{"formula": "Pt/Ru(0001) at +2% strain, 250 °C, 10000 Pa", "xc": "Our DFT code (PBE)", "lowest second-layer exchange energy [eV]": 0.78, "energy barrier for O + H [eV]": 0.68, "energy barrier for the OH + H reaction [eV]": 0.30, "base-10 logarithm of the cleaning time in seconds": -5.78}
{"formula": "Ir3Re on Os(0001) at a strain of +2%, a temperature of 25 °C and a pressure of 10000 Pa", "xc": "VASP (RPBE)", "lowest second-layer exchange energy [eV]": -0.38, "energy barrier for O + H [eV]": 1.25, "energy barrier for the OH + H reaction [eV]": 1.13, "base-10 logarithm of the cleaning time in seconds": 7.28}
{"formula": "Pt/Ru(0001) with an interlayer of Re (25 °C, 1 Pa)", "xc": "RPBE", "lowest second-layer exchange energy [eV]": 0.27, "energy barrier for O + H [eV]": 0.70, "energy barrier for the OH + H reaction [eV]": 0.45}
{"formula": "ruthenium (0001) with an overlayer of copper (strain −1%, temperature 200 °C, pressure 100 Pa)", "xc": "RPBE", "lowest second-layer exchange energy [eV]": 1.44, "energy barrier for O + H [eV]": 1.19}
{"formula": "Cu/Ni(111) surface (T = 250 °C, p = 200 Pa)", "xc": "VASP (RPBE)", "lowest second-layer exchange energy [eV]": 0.26, "energy barrier for O + H [eV]": 1.07, "base-10 logarithm of the cleaning time in seconds": 0.24}
{"formula": "Cu/Co/Ru(0001) under −0.2% strain at 190 °C", "xc": "VASP (RPBE)", "lowest second-layer exchange energy [eV]": 0.70, "ΔE_ads(CO) [eV]": -0.567, "frequency of the M–CO stretching mode for atop-bound CO [cm-1]": 372, "C–O stretching frequency of atop CO [cm-1]": 2050}
{"formula": "Ag3Pt overlayer on Re(0001) (+0.8% strain, 90 °C)", "xc": "VASP (RPBE)", "lowest second-layer exchange energy [eV]": 0.86, "ΔE_ads(CO) [eV]": -1.37, "frequency of the M–CO stretching mode for atop-bound CO [cm-1]": 461, "C–O stretching frequency of atop CO [cm-1]": 2031}
{"formula": "Pt/Os(0001) at −2% strain, 25 °C, 1000 Pa", "xc": "VASP (RPBE)", "lowest second-layer exchange energy [eV]": 0.64, "energy barrier for O + H [eV]": 0.99, "energy barrier for the OH + H reaction [eV]": 0.68, "base-10 logarithm of the cleaning time in seconds": 2.56}